Calculated properties

Within vdW-DF3-opt2, Sn$_2$Te$_3$ (No. 166) is found to have a volume per atom of 31.5 Å³ per atom.
Mn$_5$ZnGa$_4$ (No. 123) was studied in DFT-r2SCAN (remark: the magnetic order is undecided), where its magnetic moment equals 0.35 Bohr magnetons per atom.
Within DFT-r2SCAN, Ti$_4$NbIn$_3$ (No. 139) is found to have a volume per atom of 18.4 Å³ per atom.
Within DFT-r2SCAN, Ag2MgSnSe4 (P-42m) is found to have a volume per atom of 27.4 Å³ per atom.
The (10$\bar{1}$2) surface plane of Ca$_2$Mg(CO$_3$)$_3$ (No. 159) was studied in DFT-r2SCAN, where its surface energy equals 0.74 J/m².
The (01$\bar{1}$) surface plane of Mn$_4$Al$_{11}$ (No. 2) was studied in DFT-r2SCAN, where its surface energy equals 1.51 J/m².
Within DFT-r2SCAN, CuBeGaSe$_3$ (No. 8) is found to have a crystal density of 5.20 g/cm^3, a decomposition energy (negative if stable) of 27 meV/atom and a cohesive energy of 3.69 eV atom⁻¹.
Li2Sr2Nb3O10 (I4/mmm) was studied in DFT-r2SCAN, where its magnetic moment equals 0.00 Bohr magnetons per atom.
Within DFT-r2SCAN, La$_5$AsS$_4$ (No. 71) is found to have a shear modulus μ of 43 GPa and a Young's modulus E of 110 GPa.
Within DFT-r2SCAN, cubic antiperovskite Sr$_3$SbN is found to have a magnetic moment of 0.00 Bohr magnetons per atom.
Within DFT-r2SCAN, Al$_4$C$_2$SeS (No. 82) is found to have a crystal density of 3.19 g/cm^3, a decomposition energy (negative if stable) of 8 meV/atom and a cohesive energy of 5.02 eV atom⁻¹.
Within r2SCAN+U, Mn$_2$GaO$_2$(BO$_3$) (No. 55) is found to have an E$_f$ of -2.26 eV atom⁻¹.